- CaAgP [#216]: HSE06 computed least direct gap 1.36 eV, computed band gap with spin-orbit coupling 1.31 eV